{"compound": "Se", "space_group": "C2/m", "system": "at 4.5 GPa", "method": "PW91", "remark": "doubtful", "density of states within about 0.2 eV of the Fermi energy [states/eV per atom]": 0.165}
{"compound": "Ga5P2Bi3", "space_group": "No. 44", "system": "(100)-plane biaxial strain: -4.5%", "method": "r²SCAN", "remark": "doubtful", "density of states within about 0.2 eV of the Fermi energy [states/eV per atom]": 0.070}
{"compound": "GdPt3", "space_group": "Pm-3m", "method": "LDA", "density of states within about 0.2 eV of the Fermi energy [states/eV per atom]": 0.661, "⟨vF⟩ [10⁵ m/s]": 4.160, "degree of spin polarisation around EF [%]": -2.59, "maximum spin magnetic moment on a single atom [Bohr magnetons]": 6.986}
{"compound": "Ta2Ti3CN4", "space_group": "No. 8", "method": "r2SCAN+rVV10", "density of states within about 0.2 eV of the Fermi energy [states/eV per atom]": 0.504}
{"compound": "Au3Ag5", "space_group": "No. 6", "system": "[100] axis strained uniaxially by +2%", "method": "GGA-PBEsol", "density of states within about 0.2 eV of the Fermi energy [states/eV per atom]": 0.289, "strain energy per atom [meV/atom]": 1.792, "uniaxial normal stress (compression negative) [GPa]": 1.685}
{"compound": "AlSn", "space_group": "No. 187", "system": "[0001] axis strained uniaxially by -3%", "method": "r²SCAN", "density of states within about 0.2 eV of the Fermi energy [states/eV per atom]": 0.325, "uniaxial normal stress (compression negative) [GPa]": -4.345}
{"compound": "Sr2TiRuO6", "space_group": "P4/mmm", "method": "r²SCAN", "density of states within about 0.2 eV of the Fermi energy [states/eV per atom]": 0.124, "maximum spin magnetic moment on a single atom [Bohr magnetons]": 1.105}
{"compound": "ilmenite-type MnSnO3", "space_group": "R-3", "system": "+2.25% shear strain between [11-20] and [0001]", "method": "WC", "remark": "not the ground state; doubtful", "density of states within about 0.2 eV of the Fermi energy [states/eV per atom]": 0.038, "degree of spin polarisation around EF [%]": 85.85}
{"compound": "TaNb5", "space_group": "No. 10", "system": "using the TaW5 cell parameters", "method": "r2SCAN+rVV10", "density of states within about 0.2 eV of the Fermi energy [states/eV per atom]": 1.203}
{"compound": "ScTiCo4", "space_group": "No. 216", "method": "GGA-PBEsol", "density of states within about 0.2 eV of the Fermi energy [states/eV per atom]": 1.076}
{"compound": "InBAs2", "space_group": "No. 156", "method": "revPBE", "density of states within about 0.2 eV of the Fermi energy [states/eV per atom]": 0.161, "⟨vF⟩ [10⁵ m/s]": 3.616}
{"compound": "ZrTi2VSi4", "space_group": "Pmmm", "system": "+3% shear strain between [100] and [010]", "method": "GGA-PBEsol", "density of states within about 0.2 eV of the Fermi energy [states/eV per atom]": 0.572, "strain energy per atom [meV/atom]": 3.220, "stress in shear [GPa]": 2.342}